First-principles data

double perovskite Cs2NaYCl6, (100)-oriented surface, outermost layer a half layer of Cs2Cl2, subsurface NaYCl4, from the bulk band edges
functional: HSE06
ionization energy: 7.06 eV

high quartz (SiO2), (10-11)-oriented surface, outermost layer O, subsurface Si, from the bulk band edges
functional: r2SCAN
ionization energy: 8.13 eV
experiment: SiO2 (amorphous): ionisation energy = 9.4 eV

Bi4 In2 S9 (space group P-3c1, No. 165), (0001)-oriented surface, outermost layer In, subsurface 3 S, from the bulk band edges
functional: HSE06
ionization energy: 6.60 eV

Bi2Ti4O11 (space group C2/m), (010) surface, ending in Bi2Ti4O11 over Bi2Ti4O11, from the bulk band edges
functional: HSE06
ionization energy: 6.78 eV

Pd2 Se3 Tl1 (space group P-3m1, No. 164), (0001)-oriented surface, outermost layer Tl, subsurface 3 Se, from the bulk band edges
functional: r2SCAN
ionization energy: 4.68 eV

perovskite CuSeO3 (space group Pnma), (001) surface, ending in O over 2 O, from the bulk band edges
functional: r2SCAN
ionization energy: 6.12 eV

Mn2 Sb2 Sr1 (space group P-3m1, No. 164), (10-11)-oriented surface, outermost layer Mn, subsurface Sb, from the bulk band edges
functional: r2SCAN+rVV10
ionization energy: 3.60 eV

N3 Nb1 Sr2 (space group C2/c, No. 15), (10-1)-oriented surface, outermost layer SrNb, subsurface N, from the bulk band edges
functional: HSE06
ionization energy: 3.28 eV

Al1 C1 Cl4 Cu1 O1 (space group P-1, No. 2), (010)-oriented surface, outermost layer a half layer of Cl, subsurface O, from the bulk band edges
functional: HSE06
ionization energy: 8.10 eV

CdGeAsP (space group I212121), (001) surface, ending in half a plane of As over CdGe, from the bulk band edges
functional: r2SCAN
ionization energy: 5.21 eV

Ge1 O6 Sr1 Te1 (space group P312, No. 149), (0001)-oriented surface, outermost layer a half layer of Sr, subsurface 3 O, from the bulk band edges
functional: r2SCAN
ionization energy: 4.77 eV

Hg2BeTe3 (space group Cmc21), (110) surface, ending in Te over Hg, from the bulk band edges
functional: r2SCAN+rVV10
ionization energy: 5.00 eV

As1 Mg2 P3 Sn2 (space group C2, No. 5), (001)-oriented surface, outermost layer a half layer of As, subsurface Mg, from the bulk band edges
functional: HSE06
ionization energy: 5.05 eV

Ca2MnTa2O8 (space group C2/c), (100) surface, ending in half a plane of Mn over O, from the bulk band edges
functional: HSE06
ionization energy: 5.84 eV

In1 Ir2 Nb2 Sb1 (space group I-42d, No. 122), (001)-oriented surface, outermost layer 2 Ir, subsurface Nb2InSb, from the bulk band edges
functional: HSE06
ionization energy: 4.89 eV

BaIr2Si9 (space group C2/c), (010) surface, ending in half a plane of Si over Ba, from the bulk band edges
functional: HSE06
ionization energy: 4.79 eV

kukharenkoite-(La) (Ba2La(CO3)3F), (001)-oriented surface, outermost layer O, subsurface C, from the bulk band edges
functional: HSE06
ionization energy: 6.87 eV

lacunar spinel GeV4S8, (210)-oriented surface, outermost layer S (out of VS), subsurface S (out of 3 S), V, 2 S (out of 3 S), V (out of VS) and Ge, from the bulk band edges
functional: r2SCAN
ionization energy: 5.38 eV

Al1 Ga1 Sr1 Te4 (space group P4/nbm, No. 125), (210)-oriented surface, outermost layer Te, subsurface Sr (out of SrGaAl), Te, Te, GaAl (out of SrGaAl) and Te, from the bulk band edges
functional: HSE06
ionization energy: 4.78 eV

H1 K3 O8 Se2 (space group C2/c, No. 15), (001)-oriented surface, outermost layer a half layer of K, subsurface K and 2 O, from the bulk band edges
functional: r2SCAN
ionization energy: 6.02 eV

Be1 Hg1 S2 (space group Pna21, No. 33), (110)-oriented surface, outermost layer BeS, subsurface BeS, from the bulk band edges
functional: r2SCAN
ionization energy: 6.32 eV

ordered CdTe0.2Se0.8 (space group P3m1, No. 156), (10-10)-oriented surface, outermost layer Cd5Se5, subsurface Cd5Te2Se3, from the bulk band edges
functional: r2SCAN+rVV10
ionization energy: 5.37 eV

ordered Ba0.5Ca0.5O2 (space group P-1, No. 2), (110)-oriented surface, outermost layer O, subsurface O and BaCa, from the bulk band edges
functional: HSE06
ionization energy: 4.70 eV

Cu2Al2TeSe3 (space group C2), (20-1) surface, ending in Se over Al, from the bulk band edges
functional: r2SCAN
ionization energy: 5.33 eV